Computed values

crystal & system & functional & remark & result \\
\hline
SiH3(NEt2) adsorbed on amorphous SiO2 with 4.1 OH per nm² & molecularly adsorbed at 0.69 per nm² & RPBE-D3//r2SCAN+rVV10 & the same calculation in r2SCAN+rVV10 missed its lab check; one small patch, and a learned potential made the glass; the surface is metastable, as it has a lower form & adsorption energy (negative if bound) -0.94 eV \\
amorphous InGaZnO4 with 6.9 OH per nm² & surface Ga atom (bonded to 3 O, and to O of the adsorbate; 1.1 Å below the adsorbate-free surface's top heavy atom) beside the adsorbed product of the step O-GaMe2* + H2O → O-GaMe(OH)* + CH4 (earlier: GaMe3 binds at O-H and loses Me as CH4), coverage 0.86 per nm² & r2SCAN+rVV10 & one small patch, and a learned potential made the glass; the surface is metastable, as it has a lower form; the product may have lower forms & shortest bond length Ga-O 1.81 Å; longest bond length Ga-O 1.87 Å; bond length Ga-O (to the adsorbate) 1.91 Å \\